Simulation summary

TmZnSn2 (P4/nmm); r2SCAN, from the optical spectrum; ħω_p (Drude): 5.45 eV